Calculations on ScB3N4 [Amm2] (Imm2 order) with OFR2 yield a reflectance R at λ = 589 nm of 22.20 %, a refractive index at a wavelength of 589 nm of 2.778, an extinction coefficient at 589 nm of 0.100 and a refractive index at a wavelength of 193 nm of 2.424.